Computed values

Ag₄MgCa₂Ba in #166
functional: r²SCAN
interband ε2 at 3 eV: 1.9
interband ε2 at 5 eV: 3.1

In₅AuSr in #123
functional: r²SCAN
interband ε2 at 3 eV: 9.8
interband ε2 at 5 eV: 3.1

Ta₂Se₂S in #11
functional: r²SCAN
interband ε2 at 0.5 eV: 34
interband ε2 at 0.75 eV: 23
interband ε2 at 1 eV: 18
interband ε2 at 1.25 eV: 11
interband ε2 at 1.5 eV: 7.9
interband ε2 at 2 eV: 7.3

Bi₄Zn₂Sr₃ in #12
functional: r²SCAN+rVV10
interband ε2 at 0.5 eV: 5.0
interband ε2 at 0.75 eV: 4.4
interband ε2 at 1 eV: 4.6
interband ε2 at 1.25 eV: 4.4
interband ε2 at 1.5 eV: 4.9
interband ε2 at 2 eV: 13

LaCa₂SiN in #123
functional: r²SCAN
interband ε2 at 3 eV: 12
interband ε2 at 5 eV: 7.0

TiAgTe₃ in #11
functional: r²SCAN+rVV10
interband ε2 at 0.5 eV: 43
interband ε2 at 0.75 eV: 22
interband ε2 at 1 eV: 20
interband ε2 at 1.25 eV: 20
interband ε2 at 1.5 eV: 17
interband ε2 at 2 eV: 9.5

CeRuIn2 in Cmcm
functional: r²SCAN
interband ε2 at 3 eV: 14
interband ε2 at 5 eV: 10

NiCrTi₂ in #123
functional: r²SCAN
interband ε2 at 3 eV: 24
interband ε2 at 5 eV: 9.7

Cu₄SrF₁₂ in #204
functional: r²SCAN
interband ε2 at 3 eV: 2.3
interband ε2 at 5 eV: 0.20

HfNi6Sn in P4/mmm
functional: r²SCAN
interband ε2 at 0.5 eV: 13
interband ε2 at 0.75 eV: 34
interband ε2 at 1 eV: 74
interband ε2 at 1.25 eV: 56
interband ε2 at 1.5 eV: 42
interband ε2 at 2 eV: 25

Bi2AsSe in R-3m
functional: r²SCAN+rVV10
interband ε2 at 3 eV: 7.2
interband ε2 at 5 eV: 1.6

SnCuRh₂ in #123
functional: r²SCAN
interband ε2 at 0.5 eV: 37
interband ε2 at 0.75 eV: 28
interband ε2 at 1 eV: 32
interband ε2 at 1.25 eV: 29
interband ε2 at 1.5 eV: 26
interband ε2 at 2 eV: 20

La2Au5Al3 in Ibam
functional: r²SCAN
interband ε2 at 0.5 eV: 135
interband ε2 at 0.75 eV: 60
interband ε2 at 1 eV: 36
interband ε2 at 1.25 eV: 30
interband ε2 at 1.5 eV: 21
interband ε2 at 2 eV: 11

NiGe in #129
functional: r²SCAN
interband ε2 at 3 eV: 17
interband ε2 at 5 eV: 13

RuVNbTa in #99
functional: r²SCAN
interband ε2 at 3 eV: 22
interband ε2 at 5 eV: 17

In₅RhLu in #123
functional: r²SCAN
interband ε2 at 3 eV: 14
interband ε2 at 5 eV: 6.3

Y2FeSi in Amm2
functional: r²SCAN
interband ε2 at 3 eV: 10
interband ε2 at 5 eV: 6.9

AlGa₅Sc₆ in #71
functional: r²SCAN
interband ε2 at 3 eV: 16
interband ε2 at 5 eV: 8.1

NiLaN₃ in #65
functional: r²SCAN
interband ε2 at 3 eV: 5.7
interband ε2 at 5 eV: 3.8

La₆Si₂ON in #225
functional: r²SCAN
interband ε2 at 3 eV: 12
interband ε2 at 5 eV: 6.3

Mg3Ni2In4 in C2/m
functional: r²SCAN
interband ε2 at 3 eV: 14
interband ε2 at 5 eV: 3.6

Pt₃Mg₂Ge₂ in #160
functional: r²SCAN
interband ε2 at 3 eV: 11
interband ε2 at 5 eV: 7.8

In₂Pd₉Ca in #123
functional: r²SCAN
interband ε2 at 0.5 eV: 75
interband ε2 at 0.75 eV: 64
interband ε2 at 1 eV: 37
interband ε2 at 1.25 eV: 24
interband ε2 at 1.5 eV: 24
interband ε2 at 2 eV: 21

Y2Ru2In3 in C2/m
functional: r²SCAN
interband ε2 at 3 eV: 13
interband ε2 at 5 eV: 8.5

InAuLa in #62
functional: r²SCAN
interband ε2 at 0.5 eV: 36
interband ε2 at 0.75 eV: 41
interband ε2 at 1 eV: 32
interband ε2 at 1.25 eV: 26
interband ε2 at 1.5 eV: 20
interband ε2 at 2 eV: 21

LaPd4Ag2 in I4/mmm
functional: r²SCAN
interband ε2 at 0.5 eV: 54
interband ε2 at 0.75 eV: 35
interband ε2 at 1 eV: 36
interband ε2 at 1.25 eV: 31
interband ε2 at 1.5 eV: 20
interband ε2 at 2 eV: 17

Mn₂SmSi₂ in #139
functional: r²SCAN
interband ε2 at 3 eV: 13
interband ε2 at 5 eV: 10

PtRhRuMo in #47
functional: r²SCAN
interband ε2 at 0.5 eV: 85
interband ε2 at 0.75 eV: 76
interband ε2 at 1 eV: 80
interband ε2 at 1.25 eV: 62
interband ε2 at 1.5 eV: 56
interband ε2 at 2 eV: 48

CuAuF4 in I4/mcm
functional: r²SCAN
interband ε2 at 3 eV: 0.39
interband ε2 at 5 eV: 2.1

SnGaCuRhLa in #129
functional: r²SCAN
interband ε2 at 3 eV: 8.2
interband ε2 at 5 eV: 7.3

La2AuC2 in C2/c
functional: r²SCAN
interband ε2 at 3 eV: 3.9
interband ε2 at 5 eV: 7.8

cubic ReO3 in Pm-3m
functional: r²SCAN
interband ε2 at 3 eV: 1.0
interband ε2 at 5 eV: 4.8